DFT results

With DFT (PBEsol), we obtain for Na3SbO4 in P2/c a ΔH_f of -1.7 eV per atom. Measurements on Na3SbO4 (phase not stated) find a formation enthalpy of -352 kcal/mol (298 K).